At the r²SCAN+D3(BJ) level, a sheet of Mg2VI6 (P-31m) (2 layers) shows a cleavage energy of 0.2 J m-2.

At the DFT (LDA) level, a neutral silver-on-cobalt antisite defect in Co4AgSe8 (#119) (26-atom simulation cell, with respect to the elemental phases) (remark: doubtful: it includes the strain energy of another functional's geometry) shows an E_f of 1.2 eV.

According to HLE16, ordered AlAs0.5Sb0.5 (0 1 0) (#26) (slab thickness = 7.2 Å) has an EA of 4.7 eV.

At the DFT-HSE06 level, Hf9TiN4 (P1) (far pair) shows a near-Fermi-level density of states (DOS, window half-width ≈ 0.4 eV) of 0.400 states/eV per atom.

At the DFT-PBEsol level, Ru5Rh3Co4 (#156) shows a ΔHf of 0.1 eV per atom.

At the DFT-r2SCAN level, the (10-10) surface of Sc2PdGa3 (P63/mmc) (13.7 Å film) shows an average nearest-neighbor distance of 2.725 Å, a geometric slab thickness excluding atomic radii of 12.62 Å and a shortest interatomic distance d_min of 2.498 Å.

According to DFT (LDA), RuIr4 (R-3m) has a near-Fermi-level density of states (DOS, window half-width ≈ 0.2 eV) of 0.918 states/eV per atom.

At the r²SCAN+D3(BJ) level, a scandium dopant on a copper site in anti-ReO3 copper nitride (1 out of 24) (remark: doubtful: the moment doesn't fit the electron count, so bands are partly filled on this k-mesh) shows a calculated electronic gap between occupied and empty levels of 0.000 eV.

According to DFT-PBEsol, Mn2Fe4Ga2C (P4/mmm) has a bulk modulus B0 of 193 GPa.

According to DFT-PBEsol, ordered Cd0.375Zn0.625Se0.5Te0.5 (#160) has a shear modulus (VRH average) of 19.50 GPa, a Young's modulus (Voigt–Reuss–Hill average) of 51.85 GPa, a single-crystal elastic constant C11 of 78.39 GPa, a single-crystal elastic constant C12 of 35.93 GPa and a single-crystal elastic constant C13 of 33.63 GPa.

According to DFT-HSE06, Rb2NbO3F (1 0 0) (#107) (slab thickness = 10.0 Å) has an average nearest-neighbor distance of 2.199 Å, a geometric slab thickness excluding atomic radii of 8.483 Å and a shortest interatomic distance d_min of 1.759 Å.

According to DFT-HSE06, a neutral yttrium vacancy in Mg3Y3AgZn2 (#157) (periodic cell with 27 atoms) has a near-Fermi-level density of states (DOS, window half-width ≈ 0.4 eV) of 0.623 states/eV per atom.

At the rVV10 level, a sodium dopant on a strontium site in SrBi2O4 (#12) (1 out of 4) shows an energy of substitution of 4.8 eV.

At the DFT-r2SCAN level, a slab model of the (001) surface of FeRh2Al8 (~11 Å thick, indexed on the ordered crystal's axes, outermost Al replaced by Si) (remark: doubtful) shows a work function Φ of 4.4 eV.

According to DFT-HSE06, PdAgS4 (P2/c) has a near-Fermi-level density of states (DOS, window half-width ≈ 0.4 eV) of 0.459 states/eV per atom.

According to mBEEF, an atomically thin sheet of TiSnPt2Se8 has a VBM depth below vacuum of 5.8 eV.

According to rev-vdW-DF2, Ca2PtAu (0 1 0) (#38) (slab thickness = 3.9 Å) (remark: doubtful) has a near-Fermi-level density of states (DOS, window half-width ≈ 0.2 eV) of 0.599 states/eV per atom.

At the rVV10 level, CoPdPt2Se6 (#148) (remark: doubtful: it includes the strain energy of another functional's geometry) shows a ΔHf of -0.2 eV per atom.

At the DFT-r2SCAN level, a neutral H interstitial in Be12Pd (I4/mmm) (52-atom cell) shows a max. displacement of host atoms of 0.232 Å.

At the DFT-PBEsol level, a neutral phosphorus vacancy in Nb4GaC2P (#187) (periodic cell with 32 atoms) shows a near-Fermi-level density of states (DOS, window half-width ≈ 0.4 eV) of 0.412 states/eV per atom.

According to DFT-r2SCAN, a neutral lanthanum self-interstitial in Mg2LaZn4 (#139) (periodic cell with 28 atoms) has a max. displacement of host atoms of 0.866 Å.

At the MACE-MPA-0 (machine-learned potential) level, CaPdGa2Ge (#107) shows a lowest zone-centre optic mode frequency (negative when imaginary) of 73.02 cm-1.

At the DFT-HSE06 level, La3N2S (#164) shows a near-Fermi-level density of states (DOS, window half-width ≈ 0.4 eV) of 0.213 states/eV per atom.

According to SG4, a neutral germanium vacancy (site 1 of 3) in Ge3Sb2Se2Te4 (#8) (periodic cell with 33 atoms) has a calculated max. energy gap near EF of 0.205 eV and a calculated electronic gap between occupied and empty levels of 0.000 eV.